At the DFT (PBEsol) level, VBaO2H [P4/mmm] shows a ΔHf of -2.01 eV/atom.